Calculated properties

Crystal, Symmetry, System, Functional, Remark, Result
Cr2WMoN4, P-6m2, -, r²SCAN, -, density of states within about 0.2 eV of the Fermi level 0.523 states/eV per atom; shear modulus (Hill average) 232.9 GPa; Young's modulus (Hill average) 575.7 GPa; elastic constant C11 638.8 GPa; elastic constant C12 206.2 GPa; elastic constant C13 204.2 GPa
Pt2NbMg(110), "P4/mmm, No. 123", film thickness 8.1 Å, r²SCAN, -, work function 4.51 eV
Mo3TiZr2N6, "P312, No. 149", "neutral antisite zirconium on the molybdenum sublattice (site 1 of 3), 36 atoms per supercell", r²SCAN, -, mean outward shift of the defect site's first shell of neighbours 0.026 Å; largest shift of a host atom 0.126 Å
AgPdSc2(110), "P4/mmm, No. 123", film thickness 11.7 Å, vdW-DF3-opt2, doubtful: it includes the strain energy of another functional's geometry, surface energy 1.33 J/m²